Formula & Symmetry & Case & Functional & Result \\
\hline
szomolnokite (FeSO4·H2O) & - & at 300 K & r2SCAN+U & median free path (heat carriers) 14 nm; median lifetime (heat carriers) 5.1 ps \\
BaCa(CO3)2 & P21/m & at 300 K & r2SCAN & median free path (heat carriers) 8.9 nm \\
monoclinic KBe2B3O7 & C2/c & at 300 K & r2SCAN & median free path (heat carriers) 17 nm; median lifetime (heat carriers) 5.4 ps \\
monoclinic La2CrO6 & C2/c & at 300 K & r2SCAN & median free path (heat carriers) 9.0 nm \\
triclinic Rb2Ni(H2P2O7)2·2H2O & P-1 & at 300 K & r2SCAN+U & median free path (heat carriers) 9.6 nm; median lifetime (heat carriers) 4.4 ps \\
monoclinic TcO3F & P21/c & at 300 K & r2SCAN+rVV10 & median free path (heat carriers) 9.6 nm \\
cubic K2B12H12 & Fm-3 & at 300 K & r2SCAN & median free path (heat carriers) 5.5 nm; median lifetime (heat carriers) 2.0 ps \\
tetragonal BaC4O4 & I4/mcm & at 600 K & r2SCAN & median free path (heat carriers) 14 nm; median lifetime (heat carriers) 4.4 ps \\
La2P4O13 & C2/c & at 300 K & r2SCAN & median free path (heat carriers) 25 nm \\
orthorhombic Zn(OH)F & Pnma & at 300 K & r2SCAN & median free path (heat carriers) 13 nm \\
calcite CaCO3 & R-3c & at 300 K & r2SCAN & median free path (heat carriers) 5.3 nm; median speed (heat carriers) 3.2 km/s; median lifetime (heat carriers) 1.8 ps \\
orthorhombic CaCoSi4O10 & Ccce & at 300 K & r2SCAN+U & median free path (heat carriers) 1.9 nm; median lifetime (heat carriers) 0.86 ps \\
YGG (Y3Ga5O12) & - & at 600 K & r2SCAN & median free path (heat carriers) 50 nm; median speed (heat carriers) 3.7 km/s; median lifetime (heat carriers) 14 ps \\
monoclinic Ca2SiF8 & C2/m & at 300 K & r2SCAN & median free path (heat carriers) 7.4 nm \\
Pd(SO4)2 & C2/m & at 300 K & r2SCAN+rVV10 & median free path (heat carriers) 16 nm; median speed (heat carriers) 2.7 km/s; median lifetime (heat carriers) 4.7 ps \\
monoclinic RbHB2P2O9 & P21/c & at 300 K & r2SCAN & median free path (heat carriers) 2.2 nm; median lifetime (heat carriers) 1.4 ps \\
trigonal Mn2Fe(CN)6 & P-31m & at 300 K & r2SCAN & median free path (heat carriers) 28 nm; median speed (heat carriers) 2.9 km/s \\
triclinic C3H4LiN7O & P-1 & at 300 K & r2SCAN+rVV10 & median free path (heat carriers) 17 nm; median speed (heat carriers) 2.9 km/s; median lifetime (heat carriers) 5.3 ps \\
monoclinic BaPt(PO4)2 & C2/m & at 300 K & r2SCAN & median free path (heat carriers) 7.5 nm; median lifetime (heat carriers) 3.2 ps \\
RbBO2 & R-3c & at 300 K & r2SCAN & median free path (heat carriers) 8.4 nm; median speed (heat carriers) 1.7 km/s; median lifetime (heat carriers) 3.3 ps \\